Computed values

| crystal | symmetry | case | method | result |
|---|---|---|---|---|
| CsAuS | Cmcm | - | r²SCAN | wavenumber of the lowest-lying optical phonon at the Brillouin zone centre (negative if imaginary) 26.43 1/cm; mean clamped-ion dielectric constant 4.099; n∞ (orientational average) 2.025 |
| Cu2Co2PtNi | P4/mmm | -1% biaxial strain in the (001) plane | r2SCAN+SOC | average DOS within approximately ±0.2 eV of the Fermi level 0.705 states/eV per atom; largest local spin magnetic moment μ_spin 2.001 Bohr magnetons; magnitude of the largest atomic orbital magnetic moment 0.080 Bohr magnetons |
| Cs2K2ZnSb2 | R-3m | - | HSE | computed smallest valence-to-conduction band gap at the same k-point 1.660 eV |
| La2InS4Cl | C2/m, monoclinic | - | r²SCAN | crystal density 4.880 g/cc; average nearest-neighbor distance ⟨dNN⟩ 2.742 Å; cell parameter a 12.36 Å; unit-cell edge length b 4.049 Å; lattice parameter c 8.191 Å; conventional unit cell angle β 112.5 deg |